(101) face of alpha-cristobalite SiO2 carrying 4.9 hydroxyls per square nanometre as single silanols, C atom (in C3H9O3Si; bonded to 2 H, O and Si) of the adsorbed product of the step O-SiMe3* + O3 → O-SiMe2(CH2-OOOH)* (earlier: SiMe3(NMe2) binds at O-H and loses NMe2 as HNMe2), 0.61 nm⁻² coverage by r²SCAN on r²SCAN+rVV10 geometries (remark: the product may have lower forms) → ground-state Bader charge of C -0.17 e, Bader charge of C with the core hole (hole charge included) -0.82 e, Bader electron gain ΔN of the adsorbate in response to core ionization (overestimates the transferred charge) 0.08